{"compound": "InBe4Au3", "space_group": "R3", "method": "SCAN", "density of states within about 0.2 eV of the Fermi energy [states/eV per atom]": 0.214}
{"compound": "tetragonal perovskite SrRuO₃", "space_group": "I4/mcm, No. 140", "system": "[100] axis strained uniaxially by +1.2%", "method": "AM05", "density of states within about 0.2 eV of the Fermi energy [states/eV per atom]": 0.603, "degree of spin polarisation around EF [%]": -16.76, "highest spin moment of any atom [μB]": 1.039, "measured": "unstrained SrRuO3 (perovskite, Pnma): ordered moment = 1.4 μB (for Ru, neutron diffraction)"}
{"compound": "SnMoSSe3", "space_group": "P3m1", "method": "PBE+D3(BJ)", "density of states within about 0.2 eV of the Fermi energy [states/eV per atom]": 0.343}
{"compound": "bct Sn", "space_group": "I4/mmm, No. 139", "method": "PBEsol", "density of states within about 0.2 eV of the Fermi energy [states/eV per atom]": 0.543, "⟨vF⟩ [10⁵ m/s]": 15.31, "Voigt–Reuss–Hill shear modulus [GPa]": 13.34, "polycrystalline Young's modulus (Hill) [GPa]": 37.10, "elastic constant C11 [GPa]": 62.71, "elastic constant C12 [GPa]": 49.02, "measured": "Sn (I41/amd): Young's modulus = 45 GPa (293 K); Sn (body-centred tetragonal, I41/amd): shear modulus = 19 GPa"}
{"compound": "ordered Cd₀.₃₇₅Zn₀.₆₂₅", "space_group": "Pmm2, No. 25", "method": "PBEsol", "density of states within about 0.2 eV of the Fermi energy [states/eV per atom]": 0.259}
{"compound": "Fe3 N1 Rh1", "space_group": "Pm-3m, No. 221", "system": "+1.6% (111) biaxial strain", "method": "LDA", "density of states within about 0.2 eV of the Fermi energy [states/eV per atom]": 1.220, "degree of spin polarisation around EF [%]": -6.45, "highest spin moment of any atom [μB]": 1.960, "total energy per atom referenced to zero strain [meV per atom]": 4.679, "mean in-plane normal stress in the tension-positive convention [GPa]": 5.146}
{"compound": "bcc Fe", "space_group": "Im-3m", "method": "revPBE", "density of states within about 0.2 eV of the Fermi energy [states/eV per atom]": 0.991, "⟨vF⟩ [10⁵ m/s]": 3.749, "degree of spin polarisation around EF [%]": 38.45, "highest spin moment of any atom [μB]": 2.320, "measured": "ordered moment = 2.18 μB (for Fe, net of 3d and 4s parts, neutron diffraction)"}
{"compound": "ordered Hf₀.₅Ti₀.₅SeTe", "system": "ultrathin sheet, uniaxial strain εxx = +1%, x ∥ shortest lattice vector", "method": "PBE", "remark": "doubtful", "density of states within about 0.2 eV of the Fermi energy [states/eV per atom]": 0.276}
{"compound": "cubic Laves phase CaAl₂", "method": "revTPSS", "density of states within about 0.2 eV of the Fermi energy [states/eV per atom]": 0.464}
{"compound": "O6 Ru1 Sn1 Sr2", "space_group": "C2/m, No. 12", "method": "PBE", "density of states within about 0.2 eV of the Fermi energy [states/eV per atom]": 0.495, "degree of spin polarisation around EF [%]": -99.81, "highest spin moment of any atom [μB]": 1.239}
{"compound": "ordered IrGe₀.₂₅Si₀.₇₅", "space_group": "R3, No. 146", "system": "lattice parameters set to Co₄GeSi₃ values", "method": "vdW-DF-cx", "remark": "doubtful", "density of states within about 0.2 eV of the Fermi energy [states/eV per atom]": 0.071}
{"compound": "B1 C1 Zr2", "space_group": "P4/mmm, No. 123", "system": "lattice parameters set to Zr₂CN values", "method": "r2SCAN", "density of states within about 0.2 eV of the Fermi energy [states/eV per atom]": 0.310, "⟨vF⟩ [10⁵ m/s]": 7.631, "Voigt–Reuss–Hill shear modulus [GPa]": 153.3, "polycrystalline Young's modulus (Hill) [GPa]": 388.4, "elastic constant C11 [GPa]": 466.1, "elastic constant C12 [GPa]": 236.4}
{"compound": "rock-salt NiO", "method": "PBE", "remark": "not the ground state", "density of states within about 0.2 eV of the Fermi energy [states/eV per atom]": 0.541, "⟨vF⟩ [10⁵ m/s]": 2.876, "degree of spin polarisation around EF [%]": 9.90, "highest spin moment of any atom [μB]": 1.468, "measured": "ordered moment = 2 μB (for Ni, bulk)"}
{"compound": "Ge3Si3C2", "space_group": "P3m1", "method": "PW91", "density of states within about 0.2 eV of the Fermi energy [states/eV per atom]": 0.208}
{"compound": "Nb2WCN2", "space_group": "P3m1", "method": "PBE", "density of states within about 0.2 eV of the Fermi energy [states/eV per atom]": 0.182}
{"compound": "Bi1 In3 Se2 Te4", "space_group": "Imm2, No. 44", "method": "revPBE", "remark": "doubtful", "density of states within about 0.2 eV of the Fermi energy [states/eV per atom]": 0.519}